First-principles data

According to r²SCAN, CsMgTlTe2 in C2/m has a lattice constant a of 19.42 Å, a b lattice parameter of 4.718 Å, a c lattice constant of 10.35 Å, a mass density of 4.974 g/cm^3, a mean NN distance of 3.094 Å and a conventional-cell β of 119.6 °.

According to SevenNet-l3i5 (machine-learned potential), the (001) surface of NaCl-type PuSb (6.1 Å thin film) has a surface energy γ of 0.22 J m-2.

At the LDA level, NbSn2PtSe8 in P2/m shows a calculated bandgap energy of 0.00 eV.

At the rVV10 level, a vanadium dopant on a platinum site (site 2 of 2) in Hf2Pt2Se3Te5 in P1 (1 out of 4) (remark: doubtful: two programs disagree under rVV10) shows a N(E) within ~0.4 eV of EF of 0.346 states/eV per atom, a total magnetic moment per cell of 1.165 μB and a maximum atom-resolved spin moment of 1.366 μB.

According to HSE06, Sb substituting for Ni in rutile NiF2 in P42/mnm (1 in 8) (remark: doubtful: the k-mesh, or the interpolation on it, may be too coarse) has a calculated electronic gap between occupied and empty levels of 0.135 eV.

According to r2SCAN+rVV10, Pd_{Rh} in RhTeBr in P3m1 (1 out of 9) (remark: doubtful) has a total magnetic moment per cell of 0.407 μB and a maximum atom-resolved spin moment of 0.132 μB.

At the OFR2 level, Ti2Ge in P-62m (remark: doubtful: it includes the strain energy of another functional's geometry) shows a formation energy from the elements of -0.65 eV/atom.

At the PBEsol level, CoPtCu2 in I-4m2 shows a N(E) within ~0.2 eV of EF of 1.012 states/eV per atom, an average Fermi velocity of 2.595 10⁵ m/s, a spin polarization near EF of -67.18 % and a maximum atom-resolved spin moment of 1.703 μB.

At the r²SCAN level, neutral V_{Y} (site 3 of 3) in Y7Pt3 in P63mc (simulation box of 40 atoms) shows a N(E) within ~0.4 eV of EF of 1.181 states/eV per atom.

At the PBEsol level, the (11-20) surface of WTi2VC4 in R3m (6.0 Å film) shows a N(E) within ~0.2 eV of EF of 0.485 states/eV per atom.

At the r2SCAN+SOC level, GeSiC3 in Cm shows a N(E) within ~0.4 eV of EF of 0.079 states/eV per atom.

At the r²SCAN level, S_{N} in Nb2WCN2 in P-6m2 (1 out of 8) shows a N(E) within ~0.4 eV of EF of 0.244 states/eV per atom.

At the WC level, In_{Pd} in SrPdZnGe2 in I-4m2 (1 out of 5) (remark: doubtful: it includes the strain energy of another functional's geometry) shows a substitutional energy of 1.24 eV.

According to WC, the (010) surface of BeZnTe2 in Pmc21 (21.4 Å thin film) has a VBM depth below vacuum of 5.05 eV.

At the HSEsol level, the (11-20) surface of ScInAl2N4 in P3m1 (6.6 Å thin film) shows a VBM depth below vacuum of 5.60 eV.

According to HSE06, ScIn3Cr2O12 in Amm2 has an absorption edge at α = 10 μm⁻¹ of 3.718 eV, a reflectance (589 nm) of 16.09 %, a real part of the complex refractive index at 589 nm of 2.340, an extinction coefficient k at 589 nm of 0.000, a real part of the complex refractive index at 193 nm of 2.018 and an extinction coefficient k at 193 nm of 1.169.

According to LAK, Li6VSbO8 in P2 (remark: doubtful: it includes the strain energy of another functional's geometry) has a formation energy from the elements of -2.34 eV/atom.

According to r²SCAN, the (11-20) surface of SrCoSeO6 in P312 (4.9 Å thin film) has an electron affinity of 5.65 eV.

At the HSE06 level, Ra substituting for Cs in CsZn4As3 in P4/mmm (1 in 4) shows a calculated electronic gap between occupied and empty levels of 0.000 eV.

At the HSE06 level, S_{N} (site 5 of 7) in InGa2Al4N7 in R3m (1 out of 21) shows a calculated largest Eg near the Fermi energy of 1.740 eV and a calculated electronic gap between occupied and empty levels of 0.000 eV.

According to vdW-DF3-opt2, KLiZnTe2 in I-4m2 has a calculated bandgap energy of 1.39 eV.

According to MS-B86bl, neutral V_{Sb} in Ti4SiC2Sb in P-6m2 (32-atom host supercell, chemical potentials taken from the elemental phases) (remark: doubtful: it includes the strain energy of another functional's geometry) has an energy of formation of 0.93 eV.

At the WC level, Sn_{Ti} in a sheet of TiZrTaSe6 (1 out of 4) shows a work function φ of 5.11 eV.

At the HSE06 level, neutral V_{Al} in ZrTa2AlC2 in P63/mmc (48-atom host supercell, chemical potentials taken from the elemental phases) (remark: doubtful: it includes the strain energy of another functional's geometry) shows an energy of formation of 3.60 eV.